DFT results

tetragonal Zr2NbGa2 (P4/mbm); r²SCAN; main component Vzz of the EFG tensor at Zr: 2.01 ×10²¹ V/m²; (Vxx − Vyy)/Vzz at the Zr site: 0.02; absolute value of eQV_zz/h at the zirconium nucleus: 8.55 MHz; max. NQR freq. (Zr): 2.56 MHz; main component Vzz of the EFG tensor at Nb: 7.35 ×10²¹ V/m²; (Vxx − Vyy)/Vzz at the Nb site: 0.00
tetragonal Ba11(CN2)2N6 (P42/mnm); r2SCAN shifted to the HSE06 gap; no(589 nm): 2.99; index of refraction along c at a wavelength of 589 nm: 2.74